[LDA] 3-layer stack of H-MoTe2 in AbA BcB CaC stacking, anions in capital letters, lowest plane first, gate-doped equally from both sides, carrier distribution at 300 K, atoms not allowed to move (remark: not checked against measurements): share of the carriers on layer 1 from the bottom with 1×10¹³ electrons per cm² = 0.41, share of the carriers on layer 2 from the bottom with 1×10¹³ electrons per cm² = 0.43, share of the carriers on layer 3 from the bottom with 1×10¹³ electrons per cm² = 0.16, share of the carriers on layer 1 from the bottom with 3×10¹³ electrons per cm² = 0.40, share of the carriers on layer 2 from the bottom with 3×10¹³ electrons per cm² = 0.40, share of the carriers on layer 3 from the bottom with 3×10¹³ electrons per cm² = 0.19
[rev-vdW-DF2 with spin-orbit coupling] a 3-layer stack of WSe2 in AbA BcB AbA stacking, sites lettered from the bottom, anions in capitals, doped by two symmetric gates, carriers at 300 K, atoms held fixed (remark: not checked against measurements): share of the carriers on layer 1 from the bottom with 1×10¹³ electrons per cm² = 0.31, share of the carriers on layer 2 from the bottom with 1×10¹³ electrons per cm² = 0.37, share of the carriers on layer 3 from the bottom with 1×10¹³ electrons per cm² = 0.31, share of the carriers on layer 1 from the bottom with 3×10¹³ electrons per cm² = 0.33, share of the carriers on layer 2 from the bottom with 3×10¹³ electrons per cm² = 0.33, share of the carriers on layer 3 from the bottom with 3×10¹³ electrons per cm² = 0.33
[rev-vdW-DF2] 3-layer stack of InSe in AbbA CaaC AbbA stacking, anions in capital letters, lowest plane first, gate-doped equally from both sides, carrier distribution at 300 K, atoms not allowed to move (remark: not checked against measurements): share of the carriers on layer 1 from the bottom with 1×10¹³ electrons per cm² = 0.33, share of the carriers on layer 2 from the bottom with 1×10¹³ electrons per cm² = 0.35, share of the carriers on layer 3 from the bottom with 1×10¹³ electrons per cm² = 0.33, share of the carriers on layer 1 from the bottom with 3×10¹³ electrons per cm² = 0.33, share of the carriers on layer 2 from the bottom with 3×10¹³ electrons per cm² = 0.34, share of the carriers on layer 3 from the bottom with 3×10¹³ electrons per cm² = 0.33